Calculated properties

According to r2SCAN meta-GGA, Ti-site Zn (Zn_Ti) in anatase titanium dioxide [I41/amd, #141] (N↑ − N↓ equivalent to 1 μB at q = +1 and 0 μB at q = 0) (remark: the same atoms are lower as another defect; from an extrapolated curve; such barriers missed their lab check, and real ones can be far lower) has a Marcus barrier height for electron trapping at the defect with charge +1 of 0.41 eV.

At the HSE06 hybrid DFT level, Au on Si's site next to Sn on Si's site in diamond cubic Si [Fd-3m] (net spin 2 μB at charge +1 and 1 μB at charge 0) (remark: the spin is unsure; such barriers missed their lab check, and real ones can be far lower) shows a Marcus barrier height for electron trapping at the defect with charge +1 of 0.77 eV and an Eb (Marcus), hole capture, q = 0 of 0.05 eV.